Simulation summary

At the optB88-vdW//r2SCAN+rVV10 level, the reaction O-H* + RuO4 → O-RuO3(OH)* on a-Ta2O5 slab with 4.7 surface OH per nm² (1.27 nm² supercell) (remark: r2SCAN+rVV10 missed its lab check on barriers; a lower path may exist; one patch of a glass that a learned potential made; the slab has a lower form) shows an activation barrier (from the adsorbed state) of 1.46 eV and a transition-state energy (relative to the separated reactants) of 0.73 eV.
According to HSE06 + Boltzmann transport with a constant relaxation time, ZrKS2 (R-3m, No. 166) (r2SCAN-relaxed structure) (remark: the same calculation in r2SCAN missed its lab check on Hall coefficients for a constant mean free path; the lattice has imaginary phonons at 295 K in one or more functionals; so anisotropic that a polycrystal's value can lie far from the mean; numerically unsure, as it hardly conducts in one direction) has an ordinary weak-field Hall coefficient at 295 K (negative if electron-like) (field along a) of -4.10 ×10⁻¹⁰ m³/C, an ordinary weak-field Hall coefficient at 295 K (negative if electron-like) (field along c) of -3.22 ×10⁻¹⁰ m³/C and an ordinary weak-field Hall coefficient at 295 K (negative if electron-like) (averaged over directions) of -3.81 ×10⁻¹⁰ m³/C.
According to HSE06 on r2SCAN geometries, a Zn atom (neighbours O at 1.93, 1.98 and 2.10 Å; nearest metal Ga at 2.84 Å; 1.86 Å from the defect) at an O vacancy (charge +1; the missing O was bonded to 2 Ga and 2 Zn; nearest metals Zn at 1.9 Å, Ga at 2.0 Å, Ga at 2.5 Å, Zn at 2.6 Å and Zn at 3.1 Å) in amorphous oxide of Ga and Zn in the atomic ratio 1:1 (remark: not checked against measurements; a learned potential made the glass; the isotropic part lacks core polarization; this form is never the stable one in HSE06) has an isotropic ⁶⁷Zn hyperfine coupling of 246 MHz, a principal ⁶⁷Zn hyperfine value (smallest in size) of 235 MHz, a principal ⁶⁷Zn hyperfine value (middle in size) of 237 MHz and a principal ⁶⁷Zn hyperfine value (largest in size) of 266 MHz.
At the r2SCAN+rVV10 level, one Ar atom in Si4O5N2 in the amorphous state (one amorphous cell, at its Si7N3O4 ring bottleneck, nearest atom 2.15 Å from the center in the gas-free matrix, minimum penetrant–matrix distance Ar–O 2.57 Å) (remark: not checked against measurements; a learned potential made the glass) shows a barrier to permeation (highest point of the easiest path through the glass, relative to the free gas) of 1.35 eV, a barrier to diffusion (highest point of the easiest path through the glass, relative to the lowest site) of 1.45 eV and a zero-point correction to the barrier to permeation of 0.03 eV.
According to DLPNO-CCSD(T)/CBS//B3LYP-D4 plus ωB97M-V/SMD solvation, aqueous Si-Ge scission with F⁻ as the etching species (SiH3-GeH3 cluster for SiGe) (3 extra explicit H2O, [etchant] = 1 M, associative pathway) (remark: this method missed its lab check) has a Gibbs energy of the product complex relative to the separated reactants (25 °C) of -20.1 kJ/mol.
At the r2SCAN+rVV10 level, the reaction HBr(g) → HBr(surface, split or whole) on rearranged form of bare β-Ga2O3(010), after adsorbing 10.2 HBr per nm² (1.37 nm² cell) (remark: not checked against measurements; a rebuilt layer, which a real surface needn't reach) shows a mean reaction energy (from zero up to this coverage) of -1.69 eV and a mean reaction energy (from 7.3 per nm² up to this coverage) of -0.82 eV.
According to harmonic transition-state theory on RPBE//rev-vdW-DF2, the reaction HCOOH* → CHOH* + O* on Ru(0001) precovered with 1.3 (EtCp) per nm² (1.59 nm² cell) (remark: an adsorbed state may be short-lived) has a log10 of the backward rate constant in s⁻¹ (300 °C, per site at unit coverages) of 3.5.
According to HSE06 ΔSCF on r2SCAN geometries, a pair made of a substitutional S dopant and a substitutional Te dopant in silicon (Si) (charge +2, atom: Te with 3 Si at 2.57 Å and 1 S at 3.22 Å, part of the defect) (remark: such values missed their lab check, which had only other elements; one k-point can split like atoms by about 0.3 eV) has a core-level Te 3d binding-energy shift (relative to Te on Si's site at charge +2) of -0.85 eV.
According to PBEsol + Boltzmann transport with a constant mean free path, PtLaSi2 (Cmcm, No. 63) (geometry optimized at the r²SCAN level, axis convention c < a < b) (remark: the same calculation in r2SCAN missed its lab check; so anisotropic that a polycrystal's value can lie far from the mean) has an apparent carrier density from the size of the mean Hall coefficient at 295 K of 1.62 ×10²² cm⁻³ and a Hall mobility at 295 K per nm of mean free path of 2.29 cm²/(V s).
According to DFT (r2SCAN), a Ga atom (bonded to 4 O; 3.96 Å from the defect) at an O vacancy holding one H (charge -1; as H on metal; the missing O was bonded to 1 In and 2 Ga; nearest metals Ga at 1.6 Å, Ga at 1.8 Å, In at 2.3 Å, Zn at 3.2 Å and Zn at 3.2 Å) in a-InGaZnO4 (low density, 4.75 g/cc) (remark: such values missed their lab check; a learned potential made the glass; metals trap two of the electrons, and in HSE06 such forms are almost never as stable as charge +1) has a quadrupole coupling C_Q of ⁷¹Ga of 14.8 MHz and a field-gradient asymmetry η of 0.82.
According to DFT (LDA), rutile TiO2 with 2 Y for Ti and 2 F for O in 8 formula units (lowest arrangement found, stress-free, space group P1, the ideal rutile cell's axes a ≤ b, single domain at 0 K and fixed strain) (remark: the same calculation in r2SCAN+rVV10 missed its lab check; the rutile cell is partly reconstructed; undoped rutile TiO2 comes out much too soft) has a lowest principal static permittivity of 14.2, a middle principal static permittivity of 32.7 and a highest principal static permittivity of 52.0.
According to rev-vdW-DF2, BBB/θ-CuAl2(001) (Al-terminated) (remark: this method missed its lab check) has a formation energy (against BH3(g) and H2(g)) of -1.47 eV.
According to r2SCAN with HSE06 band edges, Zn on Si's site in 3C-SiC (F-43m) (with the pure elements as reservoirs) (remark: not checked against measurements) has a formation energy with Fermi level in mid gap of 4.57 eV and a most stable charge with Fermi level in mid gap of -1 e.
According to r2SCAN on r2SCAN+rVV10 geometries, an N atom (bonded to 2 C and Si, and to Zr of the surface) of intact adsorbed SiMe3(NMe2) on hydroxylated (-111) surface of monoclinic ZrO2 with 4.5 bridging OH groups per nm² (adsorbed at an areal density of 0.75/nm²) (remark: a bond of the surface opens) has a Bader charge of N (ground state) of -1.49 e, a Bader charge of N (with the core hole, counting its charge) of -1.31 e and an adsorbate's gain of Bader electrons with the core hole (which overstates the charge transfer) of 0.13.
At the RPBE ΔSCF on r2SCAN+rVV10 geometries level, an O atom (in C4H10AlO; bonded to C and Al, and to Mo of the surface) of reacted AlMe2(OiPr) (split into C4H10AlO (on Mo and O) and CH3 (on Mo)) on p(2×1)-O/Mo(110) (0.5 ML, threefold hollow) (adsorbed at an areal density of 0.89/nm²) (remark: not checked against measurements; other products may be lower) shows a core-level O 1s binding-energy shift (relative to O bonded to C and Al in gaseous AlMe2(OiPr), after adding the adsorbate-free surface's work function) of -0.12 eV.
At the transition-state theory on rev-vdW-DF2//r2SCAN+rVV10 level, methoxo(methyl)bis(methylcyclopentadienyl)hafnium adsorbed on a full inhibitor layer of acetylacetone (enol) (bound by Hacac + NH2* → C5H7O2* + NH3; 3.4 per nm²), less one molecule per cell, on a-Si3N4 with 4.3 NH2/nm² and 4.3 NH/nm² (surface cell area 1.16 nm², p = 10 Pa) (remark: not checked against measurements; one patch of a glass that a learned potential made; the slab has a lower form; with estimated vibrations) shows a log10 of the equilibrium fractional coverage by the intact molecule, ignoring reactions (250 °C) of -8.1.
At the DFT (r2SCAN) level, Hf0.5Zr0.5O2 in the polar orthorhombic Pca2_1 structure with Al replacing 3.12% and Ga replacing 3.12% of the cations, charge-balanced by vacancies on 1.56% of the O sites (unstressed, one Hf15Zr15AlGaO63 special quasi-random structure, single-domain, long axis labelled 1, positive 3 along the polarization relative to the fluorite parent phase) (remark: not checked against measurements) shows an elastic constant C44 of 70 GPa, an elastic constant C55 of 60 GPa and an elastic constant C66 of 96 GPa.
According to rev-vdW-DF2, inward diffusion of N at the Ni/Si-terminated NiSi(111) surface (axes b < a < c, the most weakly bound atom of an adsorbed layer of 5.2 N atoms/nm² (4 per cell), with the others left on the surface, from its most stable site up to 2.15 Å deep to that 2.15 to 4.3 Å deep) (remark: not checked against measurements; the layer reconstructs the surface, and other reconstructions may be lower) has an overall barrier (without zero-point energy) of 1.38 eV, a zero-point correction to the barrier of -0.04 eV and a rate prefactor (300 °C) of 9.3e+12 s⁻¹.
At the harmonic transition-state theory on RPBE//rev-vdW-DF2 level, the reaction SiI3* → SiI2* + I* on Co/Si-terminated CoSi(100) precovered with 7.7 O per nm² (1.17 nm² cell) (remark: the surface itself rearranges; the layer rearranges into a lower form than its reference; the layer rearranges into a higher form than its reference, and a lower one may exist; the layer has a lower arrangement that the search missed; the saddle has no imaginary mode on a rigid slab; may be too fast, as any rise to the separated fragments isn't counted) shows a log10 of the backward rate constant in s⁻¹ (300 °C, per site at unit coverages) of 12.2.
At the RPBE on r2SCAN+rVV10 geometries level, single Zn atom on S-deficient freestanding monolayer 1T-ZrS2, with a closest pair of S atoms removed from the top and bottom surfaces (remark: the same calculation in r2SCAN+rVV10 missed its lab check; the empty opening is metastable) shows a binding energy (at its deepest site, against the free atom, positive if bound) of 0.37 eV, an energy relative to the free atom (at the transition state for passing through) of 0.59 eV, an energy relative to an adatom on the pristine sheet (at its deepest site) of -0.76 eV and an energy relative to an adatom on the pristine sheet (at the transition state for passing through) of 0.20 eV.
According to HISS, intact Zn–O bond near the amorphous SiO2/amorphous InGaZnO4 interface (0.6 Å into the amorphous SiO2 from interface 1, total charge 0, reaction: Zn-O + HF → Zn-F + H-O) (remark: one path at one site in one model; an end point may not be fully relaxed; not checked against measurements) has an energy of the initial state relative to the neutral site alone and HF in the gas of -0.15 eV, an energy of the transition state relative to the neutral site alone and HF in the gas of 1.10 eV and an energy of the final state relative to the neutral site alone and HF in the gas of 0.94 eV.
According to r2SCAN+rVV10, the reaction Cu(acac)2 → Cu(acac)* + acac* (dissociative adsorption) on clean Rh(111) (0.99 nm² surface cell) (remark: r2SCAN+rVV10's magnetism here may be an artefact) has a zero-point correction to the reaction energy (from the separated reactants to the product) of -0.09 eV.
At the r2SCAN+rVV10 level, wurtzite-structure GaN alloyed with Sc at 41.7% cation-site occupancy, Sc atoms filling entire columns along c (no external stress, supercell composition Ga28Sc20N48) shows a volume per cation site of 24.88 Å³, a c/a ratio of 1.548 and a mean internal parameter u of 0.3910.
According to DD-r2SCAN, a pair made of In on the Hf site and an O vacancy in monoclinic hafnium dioxide (P21/c, No. 14) (O site in a shell of 3 Hf, mean radius 2.08 Å, charge states +1 and 0 with net moments of 0 μB and 1 μB respectively) (remark: one charge is never the lowest (negative U)) has a mass-weighted displacement ΔQ between the charge states (+1/0) of 4.38 amu^½ Å and a largest displacement of an atom between the charge states (+1/0) of 0.31 Å.
At the r2SCAN+rVV10 level, a surface Ti atom (bonded to 5 N, and to C of the adsorbate; 0.1 Å below the adsorbate-free surface's top heavy atom) beside intact adsorbed GaMe3 on clean (100) surface of TiN (adsorbed at an areal density of 0.86/nm²) shows a shortest bond length Ti-N of 2.05 Å, a longest bond length Ti-N of 2.18 Å and a bond length Ti-C (to the adsorbate) of 2.67 Å.
According to r2SCAN+rVV10, a single O atom adsorbed on Co(0001) (remark: this method missed its lab check on barriers) has a hopping diffusion barrier in the easiest direction of 0.306 eV.
According to r2SCAN+rVV10, the reaction In-O + HF → In-F + H-O of one molecule with one In-O bond in In2O3 in the amorphous state (at one 2.24 Å bond picked for a low transition state, with the attacked In bonded to 5 O, and the leaving O to 4 In at angles of 97°, 101° and 135° to the bond, in the product) (remark: a learned potential made the glass; other bonds change too; the molecule falls apart with no barrier) has a distance from the attacked In to the leaving O of 3.29 Å, a distance from the attacked In to the molecule's F of 2.13 Å, a distance from the molecule's F to the transferred H of 1.50 Å and a distance from the leaving O to the transferred H of 0.99 Å.
At the r2SCAN+rVV10//rev-vdW-DF2 level, solid Ru(C7H7O)(C5H5) (C7H7O has SMILES CC([O-])=C1C=CC=C1) (molecular crystal, space group P21/c, Z = 4 in the primitive cell) (remark: the same calculation in rev-vdW-DF2 missed its lab check on differences between like compounds) shows a static sublimation energy (no vibrations) of 119.3 kJ/mol and a sublimation enthalpy at 298 K (estimated as the static energy minus 2RT) of 114.3 kJ/mol.
At the r2SCAN on r2SCAN+rVV10 geometries level, reacted pyridine (split into C5H4N (on Ir and O) and H (on Ir)) on (111) surface of iridium with 25% of its fcc hollows occupied by oxygen in a 2×2 superstructure (adsorbed at an areal density of 0.98/nm²) (remark: other products may be lower) shows a work function with the adsorbate of 4.66 eV.
At the a collision-limit estimate on PBE0-D3(BJ) level, the gas-phase reaction TaF3Cl2 → TaF3Cl + Cl (remark: not checked against measurements) shows a log10 of an upper bound on the high-pressure rate constant in s⁻¹ (200 °C) of -26.7, a log10 of an upper bound on the high-pressure rate constant in s⁻¹ (300 °C) of -18.9 and a log10 of an upper bound on the high-pressure rate constant in s⁻¹ (400 °C) of -13.5.
At the RPBE on r2SCAN+rVV10 geometries level, single hafnium atom on free-standing graphene with a divacancy whose 4 rim carbons each carry one H (remark: the same calculation in r2SCAN+rVV10 missed its lab check; a lower state that displaces an atom of the sheet isn't counted) shows a binding energy (at its deepest site, against the free atom, positive if bound) of 2.85 eV and an energy relative to an adatom on the pristine sheet (at its deepest site) of -1.96 eV.
According to ωB97M-V//ωB97X-D3(BJ), gaseous GeMe2I2 (name: diiododimethylgermane) (remark: not checked against measurements) has a vertical ionization energy of 9.12 eV, an adiabatic ionization energy (the cation is rearranged) of 8.72 eV and an adiabatic electron affinity of 1.28 eV.